At the r2SCAN+rVV10//rev-vdW-DF2 level, CCN(ads) → CN(ads) + C(ads) on Rh(111) (remark: the same calculation in rev-vdW-DF2 missed its lab check; the slab's lower magnetic state isn't used) shows an activation barrier from the adsorbed reactant of 1.07 eV.

According to r2SCAN+rVV10, the band of the wag of CH2 bonded to C and N (2 modes per cell) at the reacting site after the step O-H* + O-Hf(NEtMe)3* → (O)2Hf(NEtMe)2* + HNEtMe (earlier: Hf(NEtMe)4 binds at O-H and loses NEtMe as HNEtMe) on amorphous SiO2 surface model (OH coverage = 4.1 nm⁻²) (slab model with a cell area of 1.5 nm²) (remark: such values missed their lab check in r2SCAN+rVV10; one small patch, and a learned potential made the glass; the product may have lower forms) has a harmonic wavenumber (intensity-weighted mean) of 1367 cm-1.

At the rev-vdW-DF2 level, Mo at the W site of a free-standing 2H-phase Janus WSSe monolayer shows a most stable charge with Fermi level in mid gap of 0.00 e.

At the DD-r2SCAN level, the chlorine–hydrogen complex (Cl_C–H_i) in 4H-silicon carbide (lowest-energy structure taken separately for each charge) (remark: not checked against measurements) shows a relaxation volume (charge +2, Fermi level at the valence band top) of 13.1 Å³, a relaxation volume (charge +2, Fermi level at the conduction band bottom) of 14.0 Å³, a slope of the formation energy with tensile biaxial strain in the (001) plane (charge +2, Fermi level at the valence band top) of -421 meV/%, a slope of the formation energy with tensile strain under uniaxial stress along [100] (charge +2, Fermi level at the valence band top, minimum over orientations) of -172 meV/% and a slope of the formation energy with tensile strain under uniaxial stress along [100] (charge +2, Fermi level at the valence band top, maximum over orientations) of -160 meV/%.

According to RPBE, the (21-33) twin grain boundary in WC-structure MoP (remark: not checked against measurements) has a grain boundary energy of 1.399 J/m².

At the rev-vdW-DF2 level, an ordered monolayer of the carboxylic acid C12H24O2 (R-COOH → RCOO* + ½ H2, R = undecyl) on bare Mo(110) (4.77 molecules per nm², 1 per cell) (remark: not checked against measurements; a carboxylate has bent over, and binds through its carbon too) shows a reaction energy per molecule (from the uncoated surface and the gas, negative if favourable) of -3.16 eV and a reaction energy per area (from the uncoated surface and the gas, negative if favourable) of -15.0 eV/nm².

According to r2SCAN + Landauer transport, Co at the (11-23)[1-100] symmetric tilt grain boundary in hcp Ru (substituting for Ru, 1.21 solute atoms per nm²) (remark: this method missed its lab check on pure metals' clean boundaries; what a magnetic solute adds depends strongly on the functional; the functionals differ on the solute's moment; may not be converged) has a specific resistance added to the clean boundary's of 0.009 fΩ m², a specific resistance of 0.659 fΩ m², a mean electron reflection probability of 53.4 % and a Landauer conductance per area of 0.8113 ×10¹⁵ S/m².

At the rev-vdW-DF2//r2SCAN+rVV10 level, the reaction HfCp(NMe2)3 → C11H22HfN3* + H* (by C-H scission; HfCp(NMe2)3 = (cyclopentadienyl)tris(dimethylamido)hafnium) at a full inhibitor layer of (dimethylamino)trimethylsilane (bound by SiMe3(NMe2) → SiC5H14N* + ½ H2; 2.0 per nm²), less one molecule per cell, on clean W(110) surface (1.48 nm² periodic slab model) (remark: not checked against measurements) shows a reaction energy (from the separated reactants to the adsorbed products) of -2.26 eV.

At the LAK on r2SCAN+rVV10 geometries level, 2H-WS2 (P63/mmc) substitutionally doped with nitrogen to 7.7×10²⁰ cm⁻³ (2.08% of the sulfur sites) (layered crystal in bulk form, neutral dopant superlattice, r2SCAN+rVV10 cell parameters of the undoped host, SOC excluded) (remark: not checked against measurements) shows a Fermi level below the valence band edge (undoped host with as many holes in jellium) of 0.437 eV.

At the DD-PBE0 on HSE06 geometries level, a manganese atom occupying a hafnium lattice site (Mn_Hf) in monoclinic hafnium oxide [P2_1/c, #14] (charge +2, spin 5/2, about C1 symmetry, nucleus: Mn with 6 O at 1.83 to 2.05 Å, part of the defect and with the most spin) (remark: not checked against measurements) shows a quadrupole coupling eQVzz/h of ⁵⁵Mn of 30.6 MHz.

According to ωB97M-V/SMD//B3LYP-D4, the first transition state in the aqueous cleavage of the Si-N bond of Si(NH2)3-N(SiH3)2 (a cluster model of silicon nitride) by OH⁻ with N(CH3)4⁺ (3 further explicit waters, etchant at 1 mol/L, its parts already together, associative path; at this point: Si-O forms) has a Si-N Wiberg bond order (bond to the leaving group) of 0.66, an intrinsic atomic orbital charge on the central Si of 1.70 e, an intrinsic atomic orbital charge on the leaving N of -1.32 e and a Si-O Wiberg bond order (forming bond) of 0.16.

At the transition-state theory on r2SCAN+rVV10 level, MoO2Cl2 adsorbed on a full inhibitor layer of phenol (bound by phenol + OH* → C6H5O* + H2O; 3.6 per nm²), less one molecule per cell, on amorphous Al2O3 film surface with an areal OH density of 7.2/nm² (1.11 nm² periodic slab model) (remark: not checked against measurements; one patch of a glass that a learned potential made; the slab has a lower form; with estimated vibrations) shows a Arrhenius activation energy of molecular desorption (400 °C) of 1.07 eV, a log10 of the prefactor of molecular desorption in s⁻¹ (400 °C) of 18.0, a log10 of the rate constant of molecular desorption in s⁻¹ (250 °C) of 7.7, a log10 of the rate constant of molecular desorption in s⁻¹ (400 °C) of 10.0 and a log10 of the rate constant of molecular desorption in s⁻¹ (550 °C) of 11.5.

At the B2GP-PLYP-D3(BJ)//ωB97X-D3(BJ) level, the reaction TiF2(NH2)(g) + e⁻ → TiF2(g) + NH2⁺(g) + 2e⁻ (remark: not checked against measurements) shows a thermochemical threshold energy at 0 K of 15.16 eV.

At the r2SCAN+rVV10 level, SiH2I2 on Si(111) whose top Si atoms each carry one CH3 (associative (non-dissociative) adsorption at 0.87 nm⁻²) shows a deformation energy of the surface of 0.00 eV, a deformation energy of the adsorbate of 0.00 eV, an interaction energy of the deformed adsorbate and surface of -0.35 eV, a nonlocal dispersion term of the adsorption energy of -0.25 eV, a zero-point energy change on adsorption of 0.01 eV and a highest harmonic wavenumber of the adsorbate of 2261 cm-1.

At the r2SCAN level, the 3-layer microtwin on (111) in beryllium selenide [F-43m, #216] (both interfaces combined) (remark: not checked against measurements) shows a fault energy of 35.2 mJ/m² and a fault energy before relaxation of 37.1 mJ/m².

According to PBE0-D3(BJ)//ωB97X-D3(BJ), the gas-phase ion-pair formation e⁻ + Zr(NMe2)2(OH)2 → Zr(NMe2)(OH)2⁺ + NMe2⁻ + e⁻ (remark: not checked against measurements) has a thermochemical threshold energy at 0 K of 8.99 eV.

At the r2SCAN+rVV10 level, one NH3 molecule in methylated silica glass (SiCOH) with three Si atoms for every two methyl groups (simulation cell Si27C18O45H54) (most favorable site in one cell, center to nearest glass atom 2.11 Å before insertion, shortest contact after insertion 2.22 Å for H–H, no thermal motion) (remark: the glass is a bond-switching model) shows a harmonic wavenumber of the guest with the glass held still (7th highest mode) of 230 cm-1, a harmonic wavenumber of the guest with the glass held still (8th highest mode) of 210 cm-1, a harmonic wavenumber of the guest with the glass held still (9th highest mode) of 170 cm-1, a harmonic wavenumber of the guest with the glass held still (10th highest mode) of 140 cm-1 and a harmonic wavenumber of the guest with the glass held still (11th highest mode) of 120 cm-1.

According to r2SCAN, an O atom (bonded to 2 In and 2 Zn; 3.54 Å from the defect) at interstitial H (charge -1; as a hydroxyl; nearest metals Zn at 2.6 Å, In at 2.6 Å, In at 2.7 Å, Ga at 3.0 Å and Ga at 3.1 Å) in amorphous phase of In-Ga-Zn-O with 1:3:2 cation stoichiometry (remark: not checked against measurements; a learned potential made the glass; metals trap two of the electrons, and in HSE06 such forms are almost never as stable as charge +1; without the cell's charged background, about 0.2 eV higher per unit of positive charge; with the core hole its sign may differ) has an initial-state O 1s binding-energy shift (relative to its element's mean in the defect-free film) of -0.70 eV and an initial-state O 1s binding-energy shift (relative to the same atom without the defect) of -0.40 eV.

According to a collision-limit estimate on ωB97M(2)//PBE0-D3(BJ), the gas-phase reaction Ti(nPr)(OMe)3 → Ti(OMe)3 + nPr (remark: not checked against measurements) has a log10 of an upper bound on the high-pressure rate constant in s⁻¹ (200 °C) of -3.6, a log10 of an upper bound on the high-pressure rate constant in s⁻¹ (300 °C) of 0.8 and a log10 of an upper bound on the high-pressure rate constant in s⁻¹ (400 °C) of 3.9.

According to B2GP-PLYP-D3(BJ)//ωB97X-D3(BJ), the gas-phase dissociative electron attachment e⁻ + SnMe3(OSiMe3) → SnMe3 + OSiMe3⁻ (remark: not checked against measurements) has a thermochemical threshold energy at 0 K of 1.49 eV.

According to HSE06 on r2SCAN geometries, an O atom (bonded to 3 In and 1 Zn; 3.35 Å from the defect) (the higher in coupling of 2 such) at interstitial H (charge -1; as a hydroxyl; nearest metals Zn at 2.4 Å, Zn at 2.4 Å, Zn at 2.5 Å, In at 2.8 Å and In at 2.9 Å) in amorphous phase of In-Ga-Zn-O with 3:1:2 cation stoichiometry (remark: such values missed their lab check; a learned potential made the glass; metals trap two of the electrons, and in HSE06 such forms are almost never as stable as charge +1) has a quadrupole coupling C_Q of ¹⁷O of 1.65 MHz.

At the RPBE//r2SCAN+rVV10 level, the etch step (*N)2SiF2 + HF(g) + H2O(g) → (*N)SiF3 + *NH + H2O(g) (HF breaking the Si-N back bond, with H2O as the proton's relay; once the site has reacted with 1 HF) on amorphous Si3N4 with 4.3 NH2 and 4.3 NH per nm² (at the Si that starts bonded to F at 1.59, F at 1.61, N at 1.73 and N at 1.75 Å, whose 1.73 Å bond breaks, 1.16 nm² cell) (remark: r2SCAN+rVV10 missed its lab check on barriers; its edge-sharing tetrahedra may be unusually reactive; one patch of a glass that a learned potential made; one site of one small amorphous model; the surface is metastable, as it has a lower form) shows an activation barrier (from the adsorbed state) of 1.62 eV, a transition-state energy (relative to the separated reactants) of 1.08 eV and a reverse barrier (from the adsorbed products) of 0.86 eV.

At the LAK on r2SCAN geometries level, ZnO (hexagonal, P63mc) with 2.78% Nb occupancy on the Zn site (1.2×10²¹ cm⁻³) (periodic array of neutral dopants, at the undoped r2SCAN lattice, site symmetry m, no spin-orbit coupling) (remark: not checked against measurements; another form is close in energy, and other methods may prefer it) shows a Fermi level above the conduction band edge (undoped host with as many electrons in rigid bands) of 1.181 eV and a density of states at the Fermi level (undoped host with as many electrons in rigid bands) of 2e+21 per eV per cm³.

At the r2SCAN level, (Mg, V)-codoped w-AlN with Mg on 4.17% and V on 2.08% of cation sites (fully relaxed Al45Mg2VN48 supercell, one special quasi-random structure) (remark: the same calculation in r2SCAN+rVV10 missed its lab check) shows an optical permittivity perpendicular to c of 4.36 and an optical permittivity along c of 4.60.

According to CCSD(T)//PBE0-D3(BJ), the gas-phase reaction SnMe3Et → SnMe2Et + Me has a bond dissociation enthalpy at 298 K of 293.0 kJ/mol.

According to r2SCAN+rVV10, wurtzite GaN with Zn on 12.5% of the cation sites and Ti on 12.5% of the cation sites (stress-free, one quasi-random Ga36Zn6Ti6N48 cell) (remark: not checked against measurements) has a static permittivity perpendicular to c (at fixed strain) of 10.93 and a static permittivity along c (at fixed strain) of 12.86.

At the B2GP-PLYP-D3(BJ)//ωB97X-D3(BJ) level, the gas-phase dissociation hmds → (CH3)2SiNSi(CH3)3 + CH3 (parent molecule: bis(trimethylsilyl)aminyl radical) (remark: not checked against measurements) shows a bond dissociation energy at 0 K of 1.46 eV.

At the r2SCAN+rVV10 level, w-Al0.75Sc0.25N with Zn at 6.25% of the metal sites and charge-balancing vacancies at 2.08% of the N sites (zero external stress, single Al33Sc12Zn3N47 SQS cell, concerted ferroelectric switching via layered hexagonal geometry) shows a volume per cation site (at the transition state) of 21.75 Å³, a c/a ratio (at the transition state) of 1.297 and a computed band gap (at the transition state) of 1.04 eV.

According to r2SCAN ΔSCF on r2SCAN+rVV10 geometries, an F atom (in a molecule with no bond to the surface; bonded to Cl; 2.0 Å above the adsorbate-free surface's top heavy atom) of intact adsorbed ClF3 on clean amorphous InGaZnO4 (at a coverage of 0.86/nm²) (remark: its lab check passed, but had no case like this; one small patch, and a learned potential made the glass; partly dissociated, with a bond stretched by over 18%; at best metastable, as a reacted form is lower; less sure, as electrons probably drifted into a level that the hole pulls down; a charge-transfer final state, so the main line may lie higher) has a core-level F 1s binding energy (from the vacuum level of the adsorbate-free surface, calibrated to one measured line) of 690.69 eV.

According to r2SCAN+rVV10//rev-vdW-DF2, the reaction Co(tmeda)Cl2* → Co(CH3N(CH2)CH2CH2N(CH3)CH3)Cl2* + H* on Al/Co-terminated CoAl(110) (tmeda: tetramethylethylenediamine) (remark: the same calculation in rev-vdW-DF2 missed its lab check; the energy of spin polarization is rev-vdW-DF2's; may be off by tenths of an eV, from the treatment of spin; may be too high, as its change with spin is borrowed; the slab's lower magnetic state isn't used) has an activation barrier from the adsorbed reactant of 0.40 eV.

According to PBE0-D3(BJ)/SMD//B3LYP-D4 with no outer waters, the octahedral-to-trigonal-bipyramidal conversion [CdCl2(H2O)4] → [CdCl2(H2O)3] in water (both S = 0) (stoichiometry completed with H₂O(l)) (remark: not checked against measurements) has a standard Gibbs energy change at 25 °C of -10.2 kJ/mol.

At the r2SCAN level, an O atom (bonded to 1 Ga and 2 Zn; to 1 Ga and 3 Zn without the defect; 3.81 Å from the defect) at an O vacancy holding two H (charge 0; as two H on metals; the missing O was bonded to 1 In, 1 Ga and 2 Zn; nearest metals Ga at 1.8 Å, Zn at 1.8 Å, Zn at 2.5 Å, In at 2.9 Å and Zn at 3.5 Å) in amorphous phase of In-Ga-Zn-O with 1:3:6 cation stoichiometry (remark: not checked against measurements; a learned potential made the glass; includes a lasting rearrangement of the glass; with the core hole its sign may differ) shows an initial-state O 1s binding-energy shift (relative to its element's mean in the defect-free film) of -0.32 eV and an initial-state O 1s binding-energy shift (relative to the same atom without the defect) of -0.87 eV.